Computed values

Calculations on the band of the symmetric C-H stretch of CH3 bonded to C (one mode per cell) at the reacting site after the step O-H* + O-Si(nPr)Cl2* → (O)2Si(nPr)Cl* + HCl (earlier: Si(nPr)Cl3 binds at O-H and loses Cl as HCl) on a-SiO2 terminated by OH at an areal density of 4.1 nm⁻² (lateral cell size 1.5 nm²) with GGA-PBEsol (remark: not checked against measurements; one small patch, and a learned potential made the glass; the product may have lower forms; rough, from few k-points) yield an in-plane IR intensity per cell (x + y) of 13 km/mol.